Computed values

PBE-D4 run on Hofmann-type MOF Ni(aminopyrazine)[Pd(CN)₄] finished: BE of SO₂ = 65.8 kJ/mol, mass density (ρ) = 1.61 g/cc, diameter of the largest free sphere (Df) = 4.0 angstrom, pore volume fraction = 48.4 %
PBE-D4 run on Ca(pyrazine)[Pt(CN)4] finished: BE of SO₂ = 62.6 kJ/mol, BE of N₂O = 31.6 kJ/mol, mass density (ρ) = 1.44 g/cc, diameter of the largest free sphere (Df) = 3.3 angstrom